With rev-vdW-DF2, we obtain for the elementary step HCOOH* → HCOO* + H* on O-covered Mo(110) with 6.2 preadsorbed O atoms per nm² (supercell area of 1.12 nm²) (remark: this method missed its lab check on clean surfaces' barriers; the barrier may be too high, as the path starts above the reactants' lowest state) a reverse activation barrier from the separately adsorbed products of 1.62 eV and an E_TS(covered) − E_TS(clean), both relative to the gas phase of 0.42 eV.

With r2SCAN+rVV10//rev-vdW-DF2, we obtain for the reaction O2* → 2 O* on Ru(0001) precovered with 1.3 chd per nm² (1.59 nm² cell, chd: 1,3-cyclohexadiene) (remark: the same calculation in rev-vdW-DF2 missed its lab check on clean surfaces' barriers; the search may have missed a lower arrangement of the layer; the saddle is mainly another motion than the bond's breaking) a reverse activation barrier from the separately adsorbed products of 4.06 eV.